DFT results

According to LDA, GeSi9 (space group R3m) has a theoretical largest Eg near the Fermi energy of 0.555 eV and a theoretical HOMO-LUMO energy gap ΔEHL of 0.555 eV. According to r²SCAN, a (100)-oriented film of PdAg3 (ca. 10 Å thick, outermost palladium exchanged for magnesium) has a WF of 3.95 eV. At the PBE+D3 level, a neutral Cd interstitial in Cd3SSeTe (space group P3m1) (36-atom cell, from the pure elements) (remark: doubtful: it includes the strain energy of another functional's geometry) shows a defect formation energy of 1.18 eV. According to PBE, Cs4CaPbSn2Br12 (space group I4/mmm) has a cell volume per atom of 41.0 Å³ per atom. According to PBEsol, monoclinic CoPdSi2 (001) (space group #4) (film thickness 4.6 Å) has a WF of 4.79 eV. At the PET-OMat-S (machine-learned potential) level, the Ga_Si defect (site 2 of 4) in monoclinic TiPt3Si4 (space group #6) (1 out of 16) shows a substitution energy E_sub of 0.07 eV. According to PET-OMAD-S+D3(BJ) (machine-learned potential), the Te_Se[0] defect in a sheet of SbInSeTe2 (35-atom cell, chemical potentials of the pure elements) has a defect formation energy of 0.42 eV. According to r2SCAN+rVV10, the Ga_Si defect (site 1 of 2) in tetragonal ordered Sn0.1Si0.4Ge0.5 (space group #119) (1 out of 12) (remark: doubtful: it includes the strain energy of another functional's geometry) has a substitution energy E_sub of 0.04 eV.